crystal; theory; remark; result
amorphous Y49Ti26Hf16Zr9 oxide; r2SCAN with HSE06's shift; a learned potential made the glass; "computed Tauc gap 4.51 eV; refractive index at 633 nm 2.127"
Fe71P17B12 glass; r2SCAN meta-GGA; a learned potential made the glass; "density 6.981 g/cm³; mean coordination 11.9; mean bond length 2.490 Å; formation energy -0.101 eV/atom"
Fe56P16Si16B12 glass; r2SCAN meta-GGA; a learned potential made the glass; "density 6.284 g/cm³; mean coordination 10.8; mean bond length 2.452 Å; formation energy -0.0653 eV/atom"
76ZrO2–24MgO glass (mol%); r2SCAN+rVV10; a learned potential made the glass; "density 5.092 g/cm³; Young's modulus 136 GPa; mean coordination of the cations 6.11; mean bond length 2.110 Å; formation energy -3.52 eV/atom"
49.3SiO2–19.2Sc2O3–17.8Al2O3–13.7TiO2 glass (mol%); HSE06 hybrid DFT; a learned potential made the glass; computed gap with tail states 4.73 eV
In6Ge5Se89 glass; r2SCAN+rVV10; a learned potential made the glass; "density 4.422 g/cm³; Young's modulus 14.5 GPa; mean coordination 2.29; mean bond length 2.430 Å; formation energy -0.0353 eV/atom"
Ge17Sb11Se72 glass; r2SCAN meta-GGA; a learned potential made the glass; static dielectric constant 10.7
amorphous Y oxide; r2SCAN with HSE06's shift; a learned potential made the glass; "computed Tauc gap 5.14 eV; refractive index at 633 nm 1.982"